Calculated properties

With DFT-PBE, we obtain for rhombohedral Mo1 Na2 O6 Re1 in R3̄ (under +1.2% shear between [11̄00] and [0001]) a density of states within about 0.2 eV of the Fermi level of 0.275 states/eV per atom, an energy relative to the unstrained cell of 0.487 meV/atom and a shear stress of 1.275 GPa.

Calculations on rhombohedral Br1 Ni2 P1 in R3m with SevenNet-l3i5 (machine-learned potential) (remark: doubtful: it relaxed to a cell whose proportions differ from the given one's by over 8%) yield a volume of 18.1 Å³ per atom.

Calculations on cubic perovskite caesium cadmium fluoride with DFT-PBEsol (remark: doubtful) yield a hole mass (harmonic mean over directions) of 1.014 m_e.

Calculations on rhombohedral ordered KCl₀.₅Br₀.₅ in R3̄m (-1.5% [112̄0] uniaxial strain) with vdW-DF-cx yield a calculated band gap of 4.79 eV.

Calculations on Fe2Pt2PdNi in Cm (+2.4% uniaxial strain along [100]) with DFT (LDA) yield a volume of 12.9 Å³ per atom.

Calculations on tetragonal Al1 As7 In6 in I4̄m2 (-4.5% [110] uniaxial strain) with SevenNet-0 (machine-learned potential) yield an energy relative to the unstrained cell of 6.923 meV/atom and a uniaxial stress, positive in tension of -1.553 GPa.

Calculations on trigonal ordered MoS₀.₅SeTe₀.₅ in P3m1 (P3m1 ordered phase, 4% dissimilar pairs) with LDA (VWN) (remark: doubtful: it includes the strain energy of another functional's geometry) yield an energy relative to the P3m1 order with 31% unlike pairs of -2.250 meV/atom.

With DFT-PBE, we obtain for YScSi in I4/mmm an elastic constant C33 of 178.9 GPa and an elastic constant C44 of 45.17 GPa.